{"compound": "CO on Mo(110) with 10.7 preadsorbed O atoms per nm²", "system": "1.12 nm² cell", "method": "rev-vdW-DF2", "remark": "this method missed its lab check on clean surfaces; the layer has a lower arrangement that the search missed", "ΔE_ads (negative for stable adsorption) [eV]": -1.65, "adsorption energy relative to that on the clean surface (positive = destabilized) [eV]": 0.33}
{"compound": "pyrrolidine adsorbed on hydroxylated α-Al2O3(0001), with 15.3 bridging OH per nm²", "system": "coverage 0.73 per nm², intact", "method": "HSE06-D3//r2SCAN+rVV10", "remark": "not checked against measurements", "binding energy to the surface (negative if bound) [eV]": -0.75}